Calculated properties

## Mo–N(CH₃)₂ bond scission step Mo((CH₃)₃CN)2(N(CH₃)₂)2* → Mo((CH₃)₃CN)2(N(CH₃)₂)* + N(CH₃)₂* on an Mo(110) surface carrying 24.0 B atoms nm⁻², 1.75 nm² of surface per periodic cell
harmonic transition-state theory on r2SCAN+rVV10//rev-vdW-DF2 results
remark: the same calculation in rev-vdW-DF2 missed its lab check on clean surfaces' barriers; the search may have missed a lower arrangement of the layer; may be too fast, as any rise to the separated fragments isn't counted
decadic logarithm of the forward rate coefficient in s⁻¹ at 200 °C: 9.6
decadic logarithm of the forward rate coefficient in s⁻¹ at 300 °C: 10.3
decadic logarithm of the forward rate coefficient in s⁻¹ at 400 °C: 10.7

## Ti–N bond cleavage in Ti(OH)₃-NHTi(OH)₃ (a cluster model of an oxidized titanium nitride surface) by H₂PO₄⁻ in aqueous solution, pathway with the entering group first bound to the metal, at 1 M etchant with 3 more explicit waters
ωB97M-V/C-PCM//B3LYP-D4 results
remark: this method missed its lab check; includes the metal's uptake of water; the metal may hold too few waters; forms with a further bridge, which can be much lower, were left out
relative free energy of the product complex (PC) at 25 °C, with the sum of the isolated reactants set to zero: -120.6 kJ/mol

## free-standing slab model of the anatase (I41/amd) TiO₂ (101) surface containing 6 cation layers, 2×1, no adsorbates, 1 Mg_Ti + 1 V_O / 39 Å², dopants in the outermost cation layer
one-shot HSE06 on r2SCAN+rVV10 orbitals and geometries results
remark: not checked against measurements
solution energy (taking up rock-salt MgO and giving off rutile TiO2): 0.720 eV per Mg

## 4H-silicon carbide (space group P6₃mc), boron replacing silicon adjacent to magnesium replacing silicon (B_{Si}–Mg_{Si}), 4H polytype, charge 0, spin 3/2, on the quasi-cubic site of Si and the quasi-cubic site of Si, about C1 symmetry, nucleus: Si with 4 C at 1.85 to 1.88 Å, 5.08 Å from the atom with the most spin
HSE06 results
remark: the ground state is unsure
N↑ − N↓ in the atom's Voronoi cell: 0.001 electrons
local s-channel spin population (PAW-sphere projection): -0.003 electrons
p-orbital spin population in the atom's PAW sphere: -0.005 electrons
d-orbital spin population in the atom's PAW sphere: 0.009 electrons

## corundum (alumina), calcium replacing aluminum adjacent to zinc replacing aluminum (Ca_{Al}–Zn_{Al}), q = -1, S = 1/2, approximately C1 symmetry
HSE06 results
sum of Al atomic spin populations: -0.01 electrons
sum of Ca atomic spin populations: 0.01 electrons
sum of O atomic spin populations: 0.99 electrons
sum of Zn atomic spin populations: 0.01 electrons

## Si dangling bond backed by three C near the nitrided SiO₂/4H-SiC interface on the polar faces, 0.7 Å into the 4H-SiC from interface 1, the Si face, (0001), of 4H-SiC against nitrided SiO2, total charge 0, reaction: Si-H + HF → Si-F + H2
r2SCAN+rVV10 results
remark: one path at one site in one model; the products have a lower arrangement; not checked against measurements
backward barrier: 2.61 eV
energy of the final state relative to the initial state: -0.95 eV

## nickel disilicide (space group Fm-3m), iron diffusion by exchange with a vacancy, Ni-substitutional, in a pair with V_Ni, rich limits at Δμi = 0 or zero vacancy formation energy, whichever is reached first, without other compounds
RPBE on r2SCAN geometries results
remark: the same calculation in r2SCAN missed its lab check; diffusion in real samples may be far faster
diffusion activation energy at the equilibrium vacancy concentration under Ni-rich conditions: 6.12 eV
diffusion activation energy at the equilibrium vacancy concentration under Si-rich conditions: 5.18 eV

## an extra Ag atom in amorphous GeSe, charge -1, Fermi level at mid-gap, mean over cells' lowest sites
DD-PBE0 on r2SCAN geometries results
remark: not checked against measurements; a learned potential made the glass
solution energy with a gas-phase Ag atom as reference: -2.39 eV

## silicon-I, interstitial titanium atom (Tiᵢ), charge 0, spin 1, about C3v symmetry, nucleus: Si with 4 Si at 2.34 to 2.35 Å, 4.52 Å from the atom with the most spin, mean of 6 alike
r2SCAN on HSE06 geometries results
remark: the ground state is unsure; the isotropic part lacks core polarization
A_iso(²⁹Si): -6.48 MHz
anisotropic HF interaction constant b for ²⁹Si (defined by A∥ = a + 2b): -0.13 MHz

## zinc-blende boron nitride, platinum replacing boron (Pt_{B}), growth conditions chosen to minimise the dopant's formation energy, chemical potentials of 0 eV (Pt) and -1.6 eV (B) referenced to the elements
r2SCAN with HSE06 band edges results
remark: not converged with the cell's size; an unsure finite-size correction; not checked against measurements
energy of formation for net charge +3 with the electron chemical potential at the VBM: 8.70 eV
energy of formation for net charge +2 with the electron chemical potential at the VBM: 8.74 eV
energy of formation for net charge -3 with the electron chemical potential at the VBM: 26.14 eV

## cleavage of the Si–Si bond in the Si cluster model Si(SiH₃)F₂-SiH₃ by aqueous OH⁻, no added explicit waters, c(etchant) = 1 mol dm⁻³, via an associative pathway
PBE0-D3(BJ)/SMD//B3LYP-D4 results
remark: this method missed its lab check; no saddle was found, so a constrained structure stands in for it; with so few waters the separated reactants lie too high, so the etchant seems too reactive
activation free energy from the separated reactants to the first transition state (Si–O bond formation) at 25 °C: 20.8 kJ/mol

## alpha-quartz SiO2 (space group P3221), Hf on Si's site next to interstitial F, in its lowest form at each charge
r²SCAN results
remark: not checked against measurements
minimum principal component of the elastic dipole tensor, charge state -1, Fermi level at the valence band maximum (positive for expansion): 4.8 eV
intermediate principal value of the elastic dipole tensor (positive = expansive) for charge state -1, Fermi level at the VBM: 8.5 eV
highest principal component of the elastic dipole tensor, P_max (charge state -1, Fermi level at the valence band maximum, positive for expansion of the host): 16.4 eV

## amorphous Ga-Zn oxide (Ga:Zn = 5:1), O atom (bonded to 3 Ga; 2.64 Å from the defect) at interstitial H (charge -1; as H on metal; nearest metals Ga at 1.6 Å, Zn at 1.9 Å, Ga at 3.0 Å, Ga at 3.2 Å and Ga at 3.2 Å)
HSE06 on r2SCAN geometries results
remark: such values missed their lab check; a learned potential made the glass; usually not the lowest form at this charge
¹⁷O C_Q: 6.11 MHz

## P6_3mc ZnO with a substitutional Nb_Zn concentration of 5.9×10²⁰ cm⁻³ (1.39% of Zn sites), periodic array of neutral dopants, at the undoped r2SCAN lattice, site symmetry m
r²SCAN results
remark: not checked against measurements; another form is close in energy, and other methods may prefer it
change in Fermi level penetration into the conduction band caused by the spin–orbit interaction (undoped host, rigid-band model, matched electron concentration): 0.001 eV

## ferroelectric orthorhombic hafnium oxide, tungsten replacing hafnium (W_{Hf}), total magnetic moment 3 μB for q = -1 and 2 μB for q = -2
DD-r2SCAN results
remark: one charge is never the lowest (negative U)
configuration coordinate displacement ΔQ for the -1/-2 transition: 4.74 amu^½ Å
max. atomic displacement, -1/-2: 0.33 Å

## zinc-blende InP (space group F-43m), P on In's site, charge +1, Td symmetry, local vibrational mode: the 2nd highest of 4, mostly of atoms other than the defect's P, 3-fold degenerate, in a phonon gap
PBEsol at r2SCAN's lattice results
remark: its lab check passed, but had no case like this; the structure changed as it relaxed; the cell may be too small
harmonic vibrational frequency (64-site supercell, single k-point): 268 cm-1

## breaking of the Si-N bond by F⁻(aq) in silicon nitride modeled as the cluster SiF₃-N(SiH₃)₂, no added explicit waters, c(etchant) = 1 mol dm⁻³, via an associative pathway
r2SCAN-D4/SMD//B3LYP-D4 results
remark: this method missed its lab check; no saddle was found, so a constrained structure stands in for it; in ωB97M-V/SMD it lies below a neighboring minimum, so is no barrier from that side; with so few waters the separated reactants lie too high, so the etchant seems too reactive
Gibbs free energy of TS2 (Si–N bond cleavage) relative to the separated reactants at 25 °C: 31.2 kJ/mol

## gaseous SnH3(SMe), name: trihydrido(methanethiolato)tin
binary-encounter-Bethe (BEB) theory on G0W0 levels//ωB97X-D3(BJ) results
remark: not checked against measurements
total ionization cross section at an incident electron energy of 70 eV: 12.6 Å²
total ionization cross section at an incident electron energy of 100 eV: 11.7 Å²
total ionization cross section at an incident electron energy of 200 eV: 8.68 Å²
total ionization cross section at an incident electron energy of 500 eV: 4.82 Å²
total ionization cross section at an incident electron energy of 1000 eV: 2.86 Å²

## amorphous La2Si2O7, reaction Si-O + HF → Si-F + H-O of one molecule with one Si-O bond, at one 1.61 Å bond picked as typical, with the attacked Si bonded to 4 O, and the leaving O to 1 Si and 3 La at angles of 94°, 96° and 145° to the bond
r2SCAN on r2SCAN+rVV10 geometries results
remark: not checked against measurements; a learned potential made the glass; other bonds change too; the search is unsure in glasses with a metal
pre-reaction complex (PRC) formation energy from the free gas molecule and the empty glass host: -0.45 eV

## reaction Rh(acac)3* → Rh(acac)2* + acac* on Rh(211) precovered with 1.1 acac per nm², 1.78 nm² cell, acac: acetylacetonate
optB88-vdW//rev-vdW-DF2 results
remark: the same calculation in rev-vdW-DF2 missed its lab check on clean surfaces' barriers; DFT didn't follow the whole path
activation energy (Ea) relative to the adsorbed reactant state: 1.37 eV

## InGaZnO₄ (space group R3m) with 4% Si substitution on the Zn sublattice (4.9×10²⁰ cm⁻³), layered Ga/Zn ordering, periodically repeated neutral impurities of Cs symmetry, r2SCAN lattice of the pure host crystal, spin-orbit coupling not included
TASK on r2SCAN geometries results
remark: not checked against measurements
Fermi level position above the CBM (pristine host, same electron density, compensating jellium): 1.061 eV

## solid Bi(iPr)3, molecular crystal, space group Pc, 2 formula units per primitive cell
PBE0-D4//rev-vdW-DF2 results
remark: the same calculation in rev-vdW-DF2 missed its lab check on differences between like compounds; melting and decomposition are ignored; this method overstates metal-organics' vapor pressures, on average over tenfold; the crystal's vibrations may need more k-points
log10(p_vap/Pa) at -25 °C: 1.1
log10(p_vap/Pa) at 25 °C: 3.6
log10(p_vap/Pa) at 75 °C: 5.4
sublimation temperature T_sub at a vapour pressure of 1 mmHg: 267 K

## intermetallic Pd₂Al₃ (space group P-3m1), isolated 2.06 nm thick (0001) slab, slab of 20 atomic layers cleaved to leave Al 1.02 Å above the underlying Pd plane on each face
PBEsol on rescaled r2SCAN geometries results
remark: this method missed its lab check on elements' work functions
workfunction ϕ: 4.33 eV

## copper dialuminide (space group I4/mcm), isolated 1.12 nm thick (101) slab, 18 atomic layers, Al termination top and bottom, bulk-truncated d12(Al–Cu) = 0.34 Å, ordered O adatoms (4.3 nm⁻²) on the top face only
r²SCAN results
remark: not checked against measurements; for the clean film: partly reconstructed from the ideal cut
[E(slab + n O) − E(slab) − (n/2) E(O₂)]/n without ZPE: -3.72 eV

## Si–N bond cleavage in the silicon nitride cluster model Si(NHSiH₃)(NH₂)₂-NH₂ by HF with H₃PO₄ in aqueous solution, associative mechanism, 3 additional explicit waters, preformed etchant complex at 1 mol/L
ωB97M-V/C-PCM//B3LYP-D4 results
remark: this method missed its lab check; ωB97M-V's Si-N barriers are far below those from measured etch rates
ΔG‡ at 25 °C (maximum rise in G from the reactants or any prior minimum): 82.4 kJ/mol
common logarithm of the transition-state theory (TST) rate per bond per second with 1 molar pre-associated etchant at 25 °C: -1.6

## amorphous oxide of Ga and Zn in the atomic ratio 2:1, O atom (bonded to 2 Ga and 1 Zn; 3.02 Å from the defect) at an O vacancy with one H 3.4 Å away (charge +1; as H on metal; the missing O was bonded to 2 Ga and 1 Zn; the metals nearest to the vacant site are Ga at 1.7 Å, Ga at 2.0 Å, Zn at 2.1 Å, Ga at 3.3 Å and Zn at 3.4 Å)
r²SCAN results
remark: such values missed their lab check; a learned potential made the glass
¹⁷O C_Q: 4.62 MHz
asymmetry parameter of the nuclear quadrupole interaction: 0.79

## GeH₄(ads) on clean Ti(0001), coverage 0.84 per nm², reacted: split into GeH (on Ti) and 3 × H (on Ti), 3 Ge-H bonds opened
vdW-DF2 results
remark: the same calculation in r2SCAN+rVV10 missed its lab check
reaction energy for chemisorption from the gas, with reaction at the surface (negative = exothermic): -4.56 eV

## vacancy-compensated Zr-doped rocksalt Zn₀.₆₇Mg₀.₃₃O (Zr on 2.08% and vacancies on 2.08% of all cation sites), fully relaxed, single Zn₃₀Mg₁₆ZrO₄₈ SQS
r²SCAN results
remark: not checked against measurements
cell length a: 4.256 Å

## dissociation of [Fe(CH₃N₅)₂(OH)₂(H₂O)₂]⁺ into [Fe(CH₂N₅)(CH₃N₅)(OH)₂(H₂O)₂] and H⁺ in aqueous solution, ligand, in any protonation state: 5-aminotetrazolate
ωB97M-V/SMD//B3LYP-D4 with no outer waters and a literature proton hydration energy results
remark: this method missed its lab check; the method's mean absolute error on like measurements is 4.1 log units
dissociation constant (pKa, 25 °C): 3.0
standard Gibbs free energy of reaction at 25 °C: 17.0 kJ/mol

## GaAs (space group F-43m), Se on As's site at the Ga core of the Lomer edge dislocation, Burgers vector 1/2⟨110⟩, line along ⟨110⟩, glide plane (001), core structure: 5/7 ring, one defect per 16.0 Å of line
r²SCAN results
remark: this method missed its lab check in Si; the clean dislocation would itself be charged; includes the potential of a charged line, which depends on the cell; the crystal between the cell's cores is strongly sheared
binding energy to the dislocation in charge state +1 (positive = attractive): 0.83 eV

## Ni substituting for W at the (112)[1-10] symmetric tilt grain boundary in C11b WSi2, substituting on the most compressed W site, one solute atom per 0.82 nm²
r²SCAN results
remark: not checked against measurements
energy of the segregated solute minus that of the solute on a substitutional site in bulk WSi₂: -0.63 eV

## (CH₃)₂NNH₂ adsorbed on Ru(0001) precovered with 1.3 cod per nm², 1.59 nm² cell, cod: 1,5-cyclooctadiene
r2SCAN+rVV10//rev-vdW-DF2 results
remark: the same calculation in rev-vdW-DF2 missed its lab check on clean surfaces
adsorption energy E_ads (negative = bound): -1.63 eV